Computed values

* Ca<sub>2</sub>O<sub>2</sub>Cl<sub>3</sub> (C2/m, #12), (0 1 0)-oriented surface, 4.0 Å film: MACE-MPA-0 (machine-learned potential) surface formation energy 0.19 J m⁻²